Simulation summary

interstitial F at the metastable form of the coincidence interface of Al-terminated θ-CuAl2(001) with Ta-terminated WC-type TaN(0001), one solute atom per 1.08 nm², matched at 3:15 surface cells, rotated by 15°, TaN strained by 0.1% and -3.7% / r²SCAN (remark: not checked against measurements; an idealized interface, with no sites tried inside the TaN; the clean interface may be only metastable; the host has moments that may be an artifact; the conductor would break within itself first; the fracture surfaces are metastable) / ΔE_FS of an interstitial solute, bulk CuAl2 site to CuAl2 fracture surface (negative if bound): -1.63 eV